DFT-LDA predicts that ordered In₀.₂Al₀.₈Sb (Imm2) (remark: doubtful) has a mean electron effective mass of 0.30 electron masses.